Relaxed structures from a DFT study of Mo(N(CH3)2)4 adsorbed on Si-terminated tetragonal MoSi2(112) precovered with 1.2 N(CH3)2 per nm²

They can include metastable forms and reference structures, such as a clean host or a free molecule. Learned potentials proposed many of the starting structures, and made any amorphous part.

A slab (C12H36Mo33N6Si80, net moment 0.2 μB), relaxed in rev-vdW-DF2 with the first 64 atoms held:
167
Lattice="12.8556 0 0 -0.0108 12.8556 0 0 0 32.5" pbc="T T F"
Si 0.033 0.033 6
Si 6.461 0.033 6
Si 3.244 3.247 6
Si 9.672 3.247 6
Si 0.028 6.461 6
Si 6.456 6.461 6
Si 3.239 9.675 6
Si 9.667 9.675 6
Si 4.03 0.817 6.673
Si 10.458 0.817 6.673
Si 0.814 4.031 6.673
Si 7.242 4.031 6.673
Si 4.025 7.245 6.673
Si 10.453 7.245 6.673
Si 0.808 10.459 6.673
Si 7.236 10.459 6.673
Mo 1.63 1.631 7.321
Mo 8.058 1.631 7.321
Mo 4.841 4.845 7.321
Mo 11.269 4.845 7.321
Mo 1.624 8.059 7.321
Mo 8.052 8.059 7.321
Mo 4.836 11.273 7.321
Mo 11.263 11.273 7.321
Si 5.657 2.445 7.968
Si 12.085 2.445 7.968
Si 2.44 5.659 7.968
Si 8.868 5.659 7.968
Si 5.652 8.873 7.968
Si 12.079 8.873 7.968
Si 2.435 12.087 7.968
Si 8.863 12.087 7.968
Si 0.015 0.015 8.641
Si 6.443 0.015 8.641
Si 3.226 3.229 8.641
Si 9.654 3.229 8.641
Si 0.01 6.443 8.641
Si 6.438 6.443 8.641
Si 3.221 9.657 8.641
Si 9.649 9.657 8.641
Mo 4.042 0.829 9.289
Mo 10.47 0.829 9.289
Mo 0.826 4.043 9.289
Mo 7.253 4.043 9.289
Mo 4.037 7.257 9.289
Mo 10.465 7.257 9.289
Mo 0.82 10.471 9.289
Mo 7.248 10.471 9.289
Si 1.642 1.643 9.937
Si 8.069 1.643 9.937
Si 4.853 4.857 9.937
Si 11.281 4.857 9.937
Si 1.636 8.071 9.937
Si 8.064 8.071 9.937
Si 4.847 11.285 9.937
Si 11.275 11.285 9.937
Si 5.639 2.427 10.609
Si 12.066 2.427 10.609
Si 2.422 5.641 10.609
Si 8.85 5.641 10.609
Si 5.633 8.855 10.609
Si 12.061 8.855 10.609
Si 2.417 12.069 10.609
Si 8.845 12.069 10.609
Mo 0.021 0.021 11.254
Mo 6.454 0.017 11.253
Mo 3.233 3.232 11.251
Mo 9.663 3.237 11.254
Mo 6.447 6.45 11.253
Mo 0.012 6.453 11.256
Mo 3.228 9.663 11.258
Mo 9.657 9.664 11.258
Si 4.024 0.811 11.845
Si 10.446 0.817 11.845
Si 0.808 4.026 11.844
Si 10.445 7.245 11.845
Si 0.796 10.462 11.847
Si 7.227 10.459 11.847
Si 7.235 4.021 11.852
Si 4.018 7.242 11.859
Si 1.638 1.628 12.73
Si 11.277 4.837 12.729
Si 1.649 8.043 12.747
Si 8.064 8.056 12.728
Si 4.846 11.275 12.729
Si 11.274 11.267 12.746
Si 8.064 1.637 12.778
Si 4.859 4.84 12.768
Mo 5.624 2.408 13.156
Mo 12.046 2.408 13.172
Mo 2.412 5.617 13.16
Mo 8.823 5.616 13.173
Mo 5.612 8.831 13.167
Mo 12.038 8.828 13.178
Mo 2.396 12.048 13.172
Mo 8.82 12.045 13.174
Si 9.665 3.22 13.843
Si 6.477 6.433 13.824
Si 6.468 0.008 13.852
Si 3.269 3.225 13.85
Si 0.055 6.429 13.852
Si 3.292 9.634 13.858
Si 9.677 9.64 13.857
Si 0.041 12.848 13.851
Si 4.053 0.711 14.311
Si 10.513 0.659 14.317
Si 0.858 3.903 14.309
Si 10.496 7.068 14.313
Si 0.931 10.218 14.312
Si 7.264 10.303 14.319
Si 7.242 3.881 14.49
Si 4.129 6.975 14.487
N 7.201 3.97 16.223
N 4.124 7.057 16.227
H 5.496 2.75 16.371
H 8.885 5.226 16.371
H 2.257 6.106 16.392
H 6.004 7.995 16.376
C 6.148 3.358 17.012
C 8.113 4.777 17.012
C 2.956 6.689 17.007
C 5.108 7.807 16.983
H 4.713 8.792 17.307
H 2.419 7.585 17.383
H 5.524 4.129 17.508
H 7.576 5.598 17.528
H 6.574 2.706 17.799
H 8.613 4.16 17.784
H 3.249 6.077 17.882
H 5.407 7.244 17.889
H 3.529 9.23 19.458
H 1.47 12.301 19.906
H 3.818 7.674 20.276
H 2.188 8.405 20.308
C 3.264 8.629 20.348
H 0.336 11.138 20.651
H 5.291 10.335 20.783
C 0.912 12.056 20.83
H 0.209 0.025 21.014
H 3.235 0.469 21.284
H 5.645 8.794 21.608
N 3.592 9.325 21.59
C 5.004 9.695 21.64
N 1.807 11.886 21.973
H 0.095 7.099 22.063
C 2.645 0.214 22.185
H 11.472 9.132 22.262
H 2.016 1.092 22.426
H 1.786 7.233 22.62
H 5.22 10.239 22.57
N 0.677 9.02 22.748
Mo 2.254 10.152 22.719
C 0.757 7.565 22.818
H 3.34 0.049 23.022
C 12.184 9.501 23.025
H 12.16 10.6 23.01
H 0.45 7.183 23.811
H 11.82 9.155 24.012
H 4.136 8.619 24.43
N 2.959 10.367 24.519
H 1.798 12.068 24.971
C 3.778 9.349 25.17
C 2.445 11.338 25.477
H 4.66 9.808 25.656
H 3.216 8.805 25.954
H 3.274 11.89 25.96
H 1.86 10.852 26.283

A slab (C12H36Mo33N6Si80, net moment 0.2 μB), relaxed in rev-vdW-DF2 with the first 64 atoms held:
167
Lattice="12.8556 0 0 -0.0108 12.8556 0 0 0 32.5" pbc="T T F"
Si 0.033 0.033 6
Si 6.461 0.033 6
Si 3.244 3.247 6
Si 9.672 3.247 6
Si 0.028 6.461 6
Si 6.456 6.461 6
Si 3.239 9.675 6
Si 9.667 9.675 6
Si 4.03 0.817 6.673
Si 10.458 0.817 6.673
Si 0.814 4.031 6.673
Si 7.242 4.031 6.673
Si 4.025 7.245 6.673
Si 10.453 7.245 6.673
Si 0.808 10.459 6.673
Si 7.236 10.459 6.673
Mo 1.63 1.631 7.321
Mo 8.058 1.631 7.321
Mo 4.841 4.845 7.321
Mo 11.269 4.845 7.321
Mo 1.624 8.059 7.321
Mo 8.052 8.059 7.321
Mo 4.836 11.273 7.321
Mo 11.263 11.273 7.321
Si 5.657 2.445 7.968
Si 12.085 2.445 7.968
Si 2.44 5.659 7.968
Si 8.868 5.659 7.968
Si 5.652 8.873 7.968
Si 12.079 8.873 7.968
Si 2.435 12.087 7.968
Si 8.863 12.087 7.968
Si 0.015 0.015 8.641
Si 6.443 0.015 8.641
Si 3.226 3.229 8.641
Si 9.654 3.229 8.641
Si 0.01 6.443 8.641
Si 6.438 6.443 8.641
Si 3.221 9.657 8.641
Si 9.649 9.657 8.641
Mo 4.042 0.829 9.289
Mo 10.47 0.829 9.289
Mo 0.826 4.043 9.289
Mo 7.253 4.043 9.289
Mo 4.037 7.257 9.289
Mo 10.465 7.257 9.289
Mo 0.82 10.471 9.289
Mo 7.248 10.471 9.289
Si 1.642 1.643 9.937
Si 8.069 1.643 9.937
Si 4.853 4.857 9.937
Si 11.281 4.857 9.937
Si 1.636 8.071 9.937
Si 8.064 8.071 9.937
Si 4.847 11.285 9.937
Si 11.275 11.285 9.937
Si 5.639 2.427 10.609
Si 12.066 2.427 10.609
Si 2.422 5.641 10.609
Si 8.85 5.641 10.609
Si 5.633 8.855 10.609
Si 12.061 8.855 10.609
Si 2.417 12.069 10.609
Si 8.845 12.069 10.609
Mo 3.231 9.658 11.25
Mo 0.021 0.026 11.25
Mo 6.448 0.027 11.25
Mo 3.234 3.237 11.259
Mo 9.662 3.237 11.26
Mo 0.017 6.448 11.255
Mo 6.445 6.448 11.255
Mo 9.659 9.658 11.25
Si 0.802 4.034 11.845
Si 7.229 4.035 11.845
Si 4.015 7.248 11.85
Si 10.443 7.248 11.849
Si 0.799 10.45 11.845
Si 7.227 10.45 11.845
Si 4.03 0.806 11.851
Si 10.457 0.808 11.852
Si 1.651 1.619 12.739
Si 8.08 1.617 12.738
Si 4.853 4.841 12.732
Si 11.28 4.841 12.731
Si 1.632 8.059 12.745
Si 8.06 8.061 12.747
Si 4.842 11.28 12.77
Si 11.27 11.277 12.765
Mo 5.611 2.396 13.18
Mo 12.04 2.396 13.179
Mo 2.398 5.617 13.173
Mo 8.826 5.617 13.172
Mo 5.612 8.835 13.174
Mo 12.04 8.835 13.174
Mo 2.404 12.052 13.156
Mo 8.833 12.051 13.154
Si 0.046 0.013 13.834
Si 6.471 0.018 13.837
Si 3.243 9.647 13.846
Si 9.669 9.65 13.847
Si 3.277 3.214 13.851
Si 9.712 3.211 13.854
Si 0.044 6.422 13.853
Si 6.476 6.422 13.853
Si 0.9 3.808 14.306
Si 7.341 3.794 14.303
Si 4.091 7.067 14.329
Si 10.509 7.076 14.325
Si 0.823 10.369 14.316
Si 7.241 10.38 14.313
Si 10.482 0.638 14.491
Si 4.026 0.671 14.49
N 4.039 0.696 16.227
N 10.492 0.666 16.227
H 12.152 1.952 16.369
H 5.575 2.129 16.365
H 2.49 12.129 16.386
H 8.812 12.252 16.379
C 11.431 1.438 17.019
C 4.956 1.497 17.016
C 3.162 12.712 17.031
C 9.494 12.82 17.027
H 8.902 0.675 17.628
H 5.629 0.853 17.619
H 10.906 2.205 17.622
H 3.755 12.006 17.646
H 2.554 0.468 17.718
H 11.99 0.782 17.715
H 4.402 2.155 17.714
H 9.981 12.113 17.727
H 2.928 9.675 18.86
H 0.898 8.449 19.704
C 3.047 10.083 19.881
H 2.514 11.053 19.913
H 5.015 7.806 20.057
H 4.116 10.268 20.054
H 6.629 8.514 20.337
C 1.091 8.915 20.689
H 0.514 9.859 20.726
C 5.839 7.878 20.779
H 6.268 6.867 20.92
N 2.52 9.149 20.874
H 2.324 6.212 21.2
H 0.711 8.241 21.47
N 5.366 8.445 22.04
H 3.189 5.043 22.241
C 2.429 5.849 22.232
H 1.465 5.398 22.537
Mo 3.486 8.639 22.473
H 7.246 9.171 22.695
C 6.428 8.508 23.037
N 2.792 6.945 23.126
H 6.872 7.512 23.231
H 4.891 11.172 23.174
H 3.403 12.107 23.509
N 3.267 10.003 23.844
C 4.022 11.251 23.842
H 6.038 8.906 23.984
H 1.417 10.92 24.389
H 3.764 5.684 24.547
C 2.995 6.479 24.493
H 1.511 9.151 24.639
C 2.083 10.088 24.69
H 2.057 6.059 24.906
H 4.39 11.486 24.86
H 3.309 7.311 25.139
H 2.367 10.26 25.747
